First-principles data

Crystal	Symmetry	Case	Theory	Remark	Result
bare copper(111)	-	reaction Hf(NEtMe)4 → Hf(NEtMe)3* + NEtMe* (Hf(NEtMe)4 = tetrakis(ethylmethylamido)hafnium) at a full inhibitor layer of butylphosphonic acid (bound by BuPO3H2 → PC4H10O3* + ½ H2; 5.4 per nm²), less one molecule per cell,, cell footprint 1.48 nm², gas pressure set to 10 Pa	transition-state theory on rev-vdW-DF2//r2SCAN+rVV10	not checked against measurements; a surface atom is drawn up, over an unknown barrier; from a constrained structure, not a true saddle; the inhibitors move aside, over an unknown barrier; the reference layer relaxed to a lower form; with estimated vibrations	base-10 logarithm of the unimolecular rate constant from the adsorbed state in s⁻¹ at 250 °C -24.0
the gas-phase dissociative electron attachment e⁻ + SbCl2 → SbCl⁻ + Cl	-	-	r2SCAN-D4//ωB97X-D3(BJ)	not checked against measurements	E_th (thermochemical, 0 K) 1.81 eV
gaseous InMe(Me-amd)	-	name: (N,N'-dimethylacetamidinato)(methyl)indium	binary-encounter-Bethe (BEB) theory on Hartree-Fock orbitals with an ωB97M-V threshold	not checked against measurements	rate coefficient for ionization by electron impact (Maxwell–Boltzmann distribution, k_BT_e = 2 eV) 1.3e-15 m³/s; rate coefficient for ionization by electron impact (Maxwell–Boltzmann distribution, k_BT_e = 3 eV) 6.6e-15 m³/s; rate coefficient for ionization by electron impact (Maxwell–Boltzmann distribution, k_BT_e = 5 eV) 3.3e-14 m³/s; rate coefficient for ionization by electron impact (Maxwell–Boltzmann distribution, k_BT_e = 10 eV) 1.5e-13 m³/s
amorphous In-Ga-Zn oxide (In:Ga:Zn = 2:1:2)	-	Zn atom (bonded to 4 O; 3.65 Å from the defect) at an O vacancy holding one H (charge +1; as H on metal; the missing O was bonded to 2 Ga and 1 Zn; nearest metals Ga at 1.8 Å, Zn at 2.1 Å, Ga at 2.3 Å, Zn at 2.9 Å and In at 3.2 Å)	HSE06 on r2SCAN geometries	such values missed their lab check; a learned potential made the glass; the sign means little, as η is near 1	nuclear quadrupole coupling constant C_Q of ⁶⁷Zn -14.2 MHz
α-cristobalite SiO2(101) surface with 4.9 single silanol groups per nm²	-	surface O atom (bonded to H, and to C of the adsorbate; accepting an H bond from O, donating an H bond to O; 0.8 Å above the adsorbate-free surface's top heavy atom) beside reacted C2F4 (turned into C2HF4O (with OH from the slab, on Si)), adsorption density 0.61 nm⁻²	PBEsol ΔSCF on r2SCAN+rVV10 geometries	its lab check passed, but had no case like this; other products may be lower	O 1s XPS peak position on a binding-energy scale zeroed at the adsorbate-free surface's vacuum level and calibrated with one measured line 539.29 eV; XPS chemical shift of O 1s from the substrate component 1.35 eV
diamond cubic Si	-	N_{Si}-Sn_{Si}, global-minimum configuration found for each charge state	DFT-HSE06	-	ε(+1/0) − E_VBM at ΔV/V = -1.5% (hydrostatic) 0.704 eV; ε(+1/0) − E_VBM at ΔV/V = +1.5% (hydrostatic) 0.676 eV; ε(+1/0) − E_VBM at -2% (001) biaxial strain, lowest-energy orientation 0.590 eV; ε(+1/0) − E_VBM at +2% (001) biaxial strain, lowest-energy orientation 0.479 eV; (+1/0) charge transition level above the VBM at -1% strain under uniaxial stress along [110], most favorable defect orientation 0.591 eV; (+1/0) charge transition level above the VBM at +1% strain under uniaxial stress along [110], most favorable defect orientation 0.609 eV
gaseous HfCl4(PMe3)	-	name: tetrachloro(trimethylphosphine)hafnium	ωB97M-V//ωB97X-D3(BJ)	-	P 3p character of the orbital vacated on vertical ionization 40 %; Cl 3p character of the orbital vacated on vertical ionization 32 %; C 2p character of the orbital vacated on vertical ionization 8 %; P 3s character of the orbital vacated on vertical ionization 6 %; H 1s character of the orbital vacated on vertical ionization 6 %; Hf 5d character of the orbital vacated on vertical ionization 4 %
polar Pca2₁ HfO2 containing Mg on 3.12% of cation sites together with compensating O-site vacancies on 1.56% of O sites	-	lattice-matched to the polar phase's (111) plane under -3% biaxial strain, own minimum-energy orientation, cation disorder from a single Hf31MgO63 SQS	r2SCAN+rVV10	not checked against measurements	energy above the polar Pca2_1 film 0.0 meV per formula unit
AlRh	#221	Zr_Al at the (110) APB, R = 1/2[1-11], after in-plane sliding away from the ideal structure	DFT-r2SCAN	not checked against measurements	ΔE_seg (site adjacent to the fault plane, nearest position, negative = segregation favored) -0.691 eV
N_O defect in amorphous InGaZnO4 with a low mass density of 4.75 g cm⁻³	-	O site, original bond lengths 1.84 Å (Ga), 2.04 Å (In), 2.11 Å (In), Fermi energy at the CBM, relative to ½N2 and ½O2	HSE06 (relaxed in HSE06)	a learned potential made the glass; not checked against measurements, and a related check on crystals missed; one site in one model	E_form, charge state 0 4.74 eV; E_form, charge state -1 4.01 eV
atomic iodine adsorbed as a layer on Al-terminated Al3Ta(110)	-	slab cell with a surface area of 1.4 nm²	optB88-vdW//rev-vdW-DF2	not checked against measurements; at best metastable in rev-vdW-DF2; may be far too high, as forms that rebuild the surface were set aside	ΔE_f per adsorbate at 7.9 nm^-2 vs. I2(g), mean -1.20 eV
Mo solute at the (20-21)[1-210] symmetrical tilt grain boundary in hcp Ru	-	solute concentration at the boundary of 1 atom/0.72 nm²	DFT-PBEsol	only its sign in r2SCAN was checked against measurements	free-surface minus interface segregation energy per solute atom (Rice-Wang, negative = embrittling), with the most stable site on either fracture surface -0.15 eV
O interstitial in amorphous In-Zn-O (In:Zn = 5:1)	-	charge 0, as a peroxide ion, with O bonded to In at 2.11 Å, In at 2.17 Å, and O bonded to In at 2.12 Å, In at 2.16 Å	DFT-r2SCAN	a learned potential made the glass	oxygen–oxygen bond length 1.454 Å; wavenumber of the highest harmonic normal mode of the defect in a frozen host 939 cm⁻¹; mean atoms-in-molecules (AIM) charge of that oxygen -0.70 e
hydrogenated amorphous silicon-carbon alloy (a-SiC:H) with 42 at.% H (model composition Si40C44H60)	-	one CH4 molecule, static geometry at the minimum-energy site of one simulation cell, centre 2.69 Å from the closest atom of the guest-free glass, closest contact H···H = 2.19 Å	r2SCAN+rVV10	the glass is a bond-switching model	highest harmonic normal-mode frequency of the gas species with the glass network fixed 3120 cm⁻¹; 2nd highest harmonic vibrational wavenumber of the guest in the rigid glass 3120 cm⁻¹; 3rd highest harmonic normal-mode frequency of the gas species with the glass network fixed 3110 cm⁻¹; guest harm. vib. freq. (4th highest, glass fixed) 2990 cm⁻¹; guest harm. vib. freq. (5th highest, glass fixed) 1540 cm⁻¹; guest harm. vib. freq. (6th highest, glass fixed) 1530 cm⁻¹
wurtzite ZnO with Mg on 8.33% of the cation sites	-	stress-free, one quasi-random Zn44Mg4O48 cell, single domain	DFT-HSE06	not checked against measurements	piezoelectric modulus e33 1.20 C/m2; piezoelectric modulus e31 -0.57 C/m2; piezoelectric modulus e15 -0.44 C/m2; effective e31 of a clamped film -1.15 C/m2
single gas-phase pair of neutral I and Bi atoms	-	lowest-energy electronic solution found, vs. two non-interacting atoms	scalar-relativistic MP2	not checked against measurements; lacks spin-orbit coupling, which matters here	interatomic potential at 2 Å 5.781 eV; interatomic potential at 2.2 Å 0.947 eV; interatomic potential at 2.4 Å -1.243 eV; interatomic potential at 2.6 Å -2.066 eV
bare CoSi2(111) slab whose topmost trilayer is Si–Co–Si	-	surface Co atom (bonded to H and 7 Si; 0.5 Å below the adsorbate-free surface's top heavy atom; one of 2 alike) beside reacted trisilylamine (split into H7NSi3 (on Co and Si), H (on Co) and H (on Co and Si)), adsorption density 0.91 nm⁻²	r2SCAN ΔSCF on r2SCAN+rVV10 geometries	its lab check passed, but had no case like this; other products may be lower	XPS chemical shift of Co 2p3/2 from the substrate component -0.01 eV; initial-state component of the Co 2p3/2 binding energy shift with respect to the substrate line 0.12 eV; Co 2p3/2 final-state shift vs. the substrate line -0.13 eV
gas-phase dissociation Ru(Me-amd)2⁺ → Ru(Me-amd)⁺ + Me-amd	-	Me-amd: N,N'-dimethylacetamidinato	ωB97M-V//ωB97X-D3(BJ)	not checked against measurements; a ground state's spin is unsure	reaction energy for dissociation at 0 K 3.96 eV
gas-phase dissociative ionization e⁻ + CuF(dmap) → CuF + dmap⁺ (rearranged) + 2 e⁻	-	dmap: 1-dimethylamino-2-propoxo	B2GP-PLYP-D3(BJ)//ωB97X-D3(BJ)	not checked against measurements	E_th (thermochemical, 0 K) 7.72 eV
near-interface V_O in a SiO2/Si3N4 stack	-	a-SiO2 side, 1.5 Å from interface 1, site with 2 Si nearest neighbors	TASK	one site in one model; shallow levels aren't counted; includes a wider rearrangement of the stack	equilibrium charge state over the entire bandgap of amorphous Si3N4 0.00 e
hydrogen-terminated Si(001)-2×1 surface	-	reaction SnCl4(g) + H* → SnCl3* + HCl(g) (exchange with a surface group; the two bonds swap partners) at a surface Ge atom next to Ge, in-plane supercell area 2.36 nm²	transition-state theory on HSE06-D3(BJ)//r2SCAN+rVV10	not checked against measurements; other bonds change too	lg(r/s⁻¹) per free surface site, gas → TS, 1 Torr, 400 °C -2.3; lg(r/s⁻¹) per free surface site, gas → TS, 1 Torr, 600 °C -1.2; lg(r/s⁻¹) per free surface site, gas → TS, 1 Torr, 800 °C -0.5; lg(r/s⁻¹) per free surface site, gas → TS, 1 Torr, 1000 °C 0.0; log10(k/s⁻¹) from the adsorbed state at 400 °C 5.2; log10(k/s⁻¹) from the adsorbed state at 600 °C 7.0
Si-doped, O-deficient polar orthorhombic Pca2_1 Hf0.5Zr0.5O2 with Si on 6.25% of cation sites and uncompensated vacancies on 3.12% of O sites	-	at zero stress, single quasirandom Hf15Zr15Si2O62 supercell without domain walls, tensor axes: 1 long axis, 3 along P (P = 0 in fluorite)	DFT-PBEsol	not checked against measurements; the polar phase is strongly distorted; functionals disagree widely	piezoelectric modulus e33 -1.39 C/m2
3C-SiC	F-43m	Cr on C's site, charge +1, 3 unpaired electrons, Cr relaxed off the site, like an interstitial beside a vacancy, no free-carrier scattering, 1e20 defects/cm³	HSE06 (partly with r2SCAN force constants) + T-matrix and Boltzmann transport	the same calculation in r2SCAN missed its lab check on dopants that give free carriers; the defect's scattering is probably a little low; leaves out scattering by the defect's spin or reorientation	mean defect-induced phonon scattering rate at 2 THz 0.74 ns⁻¹; mean defect-induced phonon scattering rate at 3 THz 7.3 ns⁻¹; mean defect-induced phonon scattering rate at 4 THz 170 ns⁻¹; mean defect-induced phonon scattering rate at 6 THz 150 ns⁻¹; mean defect-induced phonon scattering rate at 8 THz 240 ns⁻¹; mean defect-induced phonon scattering rate at 12 THz 160 ns⁻¹
the gas-phase dissociation SnH(NH2) → Sn(NH2) + H	-	-	r2SCAN-D4//ωB97X-D3(BJ)	not checked against measurements	bond cleavage energy at 0 K 2.64 eV
Mo	#229	free-standing (111) nanofilm (thickness 0.73 nm), 8 atomic layers thick, top surface covered by an ordered fluorine overlayer at 5.8 atoms nm⁻², T = 300 K, current ∥ [10-1]	RPBE on rescaled r2SCAN geometries	not checked against measurements	width-normalized ballistic conductance at ΔE_F = -0.2 eV 5.24 G₀/nm; width-normalized ballistic conductance at ΔE_F = -0.1 eV 6.21 G₀/nm; width-normalized ballistic conductance at ΔE_F = +0.1 eV 4.59 G₀/nm; width-normalized ballistic conductance at ΔE_F = +0.2 eV 3.08 G₀/nm
gaseous CrO2H(OiPr)⁻	-	doublet, anion of: hydrido(isopropoxo)dioxochromium	ωB97X-D3(BJ)	-	zero point energy (ZPE) 3.039 eV
adlayer of acac on the Al/Ir-terminated IrAl(110) surface	-	1.02 nm² cell, acac: acetylacetonate	r2SCAN+rVV10//rev-vdW-DF2	not checked against measurements	coverage-dependent average formation energy per adsorbate, θ = 1.0 nm⁻², relative to CH4, H2O and H2 in the gas phase 4.37 eV; coverage-dependent average formation energy per adsorbate, θ = 2.0 nm⁻², relative to CH4, H2O and H2 in the gas phase 4.42 eV; coverage-dependent average formation energy per adsorbate, θ = 4.9 nm⁻², relative to CH4, H2O and H2 in the gas phase 5.43 eV
SiO2/Si0.75Ge0.25(001) system with the in-plane lattice parameter fixed to that of Si	-	added F atom (bonded to 1 Si at 1.58 Å; 5.8 Å into the amorphous SiO2 from the interface) at an O vacancy with added F (charge 0; spin moment 1 μB; 3.8 Å into the amorphous SiO2 from the interface) in a stack	HSE06 ΔSCF	atoms' shifts narrowly missed their lab check; one small model of the interface; the alloy is an ordered stand-in; the mean of any spin-split line	E_VBM(Si0.75Ge0.25) − E_CL(F 1s), calibrated to one measured line 686.68 eV
amorphous In-Ga-Zn oxide (In:Ga:Zn = 3:1:1)	-	Ga atom (bonded to 4 O at 1.85 to 1.89 Å), defect-free, quenched sample 4	r2SCAN with semicore states	such values missed their lab check; a learned potential made the glass	⁷¹Ga quadrupole coupling constant (C_Q) 29.9 MHz
Ta(NtBu)(NEt2)3 adsorbed on bare C54-TiSi2(001)	-	coverage 0.64 per nm², reacted: split into TaC12H29N3 (on Si and Ti) and C4H10N (on Si and Ti), 1 Ta-N bond opened	rev-vdW-DF2	not checked against measurements; the thin slab distorts; the surface is metastable, as it has a lower form; other products may be lower	reactive adsorption energy from the gas (negative if exothermic) -3.07 eV
amorphous In-Ga-O with In:Ga = 1:1	-	O atom (bonded to 1 In and 2 Ga at 1.84 to 2.17 Å), non-defective cell, melt-quench realization 3	HSE06 on r2SCAN geometries	such values missed their lab check; a learned potential made the glass	electric quadrupole coupling constant C_Q of the O-17 nucleus 4.50 MHz
reaction ZrI4* + SiCl3* → ZrI3* + SiCl3I* on Si-terminated ZrSi2(021) (axes c < a < b)	-	-	rev-vdW-DF2	this method missed its lab check; close to its periodic image, so may depend on the cell's size; the top lies below the separated reactants or products	reaction barrier referenced to the separately adsorbed reactants 0.66 eV